| Compound | Space group | Functional | μ<sub>e</sub> in the photodiode [cm²/Vs] | Mobility μ<sub>p</sub> of holes in the photodiode material [cm²/Vs] |
|---|---|---|---|---|
| BeGeN2 | Pna21 | AMSET (on HSE06's bands) | 854.6 | 129.6 |
| SrGa<sub>2</sub>Br<sub>6</sub> | R3 | AMSET (on r²SCAN's bands) | 5.0 | 0.8 |
| BaPt(BO<sub>3</sub>)<sub>2</sub> | R-3 | AMSET (on r²SCAN's bands) | 2.6 | 0.8 |
| Zn<sub>4</sub>Se<sub>3</sub>S | P-43m | AMSET (on r²SCAN's bands) | 410.8 | 37.0 |